Calculated properties

Compound  Functional  Result
NaLuS₂ (101̄4)/RuSi (110)  r²SCAN+rVV10 with HSE06 band edges  ΔEv (NaLuS₂ relative to RuSi) -1.73 eV; ΔEc (NaLuS₂ relative to RuSi) 0.820 eV
P63/mmc MoTe2(0001) on P42/mmc PtS(110), fit 3  r²SCAN+rVV10 with HSE06 band edges  ΔEv (MoTe₂ relative to PtS) 0.202 eV; ΔEc (MoTe₂ relative to PtS) -0.156 eV